Computed values

| crystal | space group | theory | computed band gap [eV] | measured |
|---|---|---|---|---|
| perovskite KNiF3 | Pm-3m | r2SCAN+rVV10 | 2.39 | band gap 6.2 eV (cubic perovskite, approximate value) |